## ZnCuPt2 in P4/mmm, tetragonal, substitutional Pd impurity at the Cu site, 1 out of 8
HISS results
density of electronic states g(E) within roughly 0.4 eV on either side of the Fermi level: 0.305 states/eV per atom

## MoVC in P3m1, trigonal, substitutional Re impurity at the Mo site, x_Re = 16.7%
HSE06 results
density of electronic states g(E) within roughly 0.4 eV on either side of the Fermi level: 0.368 states/eV per atom

## PtSrAs in I4_1md, tetragonal
HISS results
density of electronic states g(E) within roughly 0.4 eV on either side of the Fermi level: 0.315 states/eV per atom

## Nb7TaN5 in Amm2, orthorhombic, neutral missing N atom (next to 6 Nb), supercell size: 26 atoms
PBEsol results
density of electronic states g(E) within roughly 0.4 eV on either side of the Fermi level: 0.611 states/eV per atom

## MgScPd4Sn2 in R-3m, neutral Mg-on-Sc antisite, 32-atom cell
r²SCAN+SOC results
density of electronic states g(E) within roughly 0.4 eV on either side of the Fermi level: 0.389 states/eV per atom

## In7Au2Ba3 in C2/m, monoclinic, neutral B interstitial defect, supercell size: 36 atoms
HSE12s results
density of electronic states g(E) within roughly 0.4 eV on either side of the Fermi level: 0.386 states/eV per atom

## TiNiAl5 in R3m
LDA results
density of electronic states g(E) within roughly 0.4 eV on either side of the Fermi level: 0.543 states/eV per atom

## YLaAsSb in R3m, rhombohedral, neutral Y-on-La antisite defect, supercell size: 28 atoms
HSE06 results
density of electronic states g(E) within roughly 0.4 eV on either side of the Fermi level: 0.090 states/eV per atom

## Sn3Ga4Co6Ge in C2, monoclinic
r2SCAN results
density of electronic states g(E) within roughly 0.4 eV on either side of the Fermi level: 0.434 states/eV per atom
spin polarisation in the vicinity of the Fermi level: -9.97 %
maximum atom-resolved spin moment: 0.908 μB
mixing energy relative to Co3Ga2Ge2 and Co3Ga2Sn2 in the Immm structure: 3.911 meV atom⁻¹

## MnCu6Ga in Amm2, Sn substituting for Ga, 1 in 4
optPBE-vdW results
density of electronic states g(E) within roughly 0.4 eV on either side of the Fermi level: 0.426 states/eV per atom
total spin magnetic moment of the cell: 0.018 μB
maximum atom-resolved spin moment: 3.564 μB

## CuPtBa in P-6m2, hexagonal, substitutional Ga impurity at the Pt site, 1 out of 8
HSE06 results
density of electronic states g(E) within roughly 0.4 eV on either side of the Fermi level: 0.317 states/eV per atom

## La5CaS8 in I-4, tetragonal, substitutional Gd impurity at the La site (site 1 of 2), 1 out of 10
PBEsol results
density of electronic states g(E) within roughly 0.4 eV on either side of the Fermi level: 0.695 states/eV per atom
spin polarisation in the vicinity of the Fermi level: -29.34 %
total spin magnetic moment of the cell: 6.613 μB
maximum atom-resolved spin moment: 6.812 μB

## Heusler AlTiZr2, substitutional Y impurity at the Zr site, 1 out of 16
r2SCAN results
density of electronic states g(E) within roughly 0.4 eV on either side of the Fermi level: 0.721 states/eV per atom
spin polarisation in the vicinity of the Fermi level: -14.36 %
total spin magnetic moment of the cell: 21.85 μB
maximum atom-resolved spin moment: 1.784 μB

## Sn4AuNi2 in R-3m, rhombohedral, substitutional In impurity at the Au site, 1 out of 4
optB88-vdW results
density of electronic states g(E) within roughly 0.4 eV on either side of the Fermi level: 0.396 states/eV per atom

## filled beta-Mn-type Pd2Mo3N
vdW-DF3-opt1 results
density of electronic states g(E) within roughly 0.4 eV on either side of the Fermi level: 0.554 states/eV per atom

## GaPt2Ti in Pmmn, orthorhombic, substitutional Al impurity at the Ga site, 1 out of 8
r²SCAN+D3(BJ)+SOC results
density of electronic states g(E) within roughly 0.4 eV on either side of the Fermi level: 0.528 states/eV per atom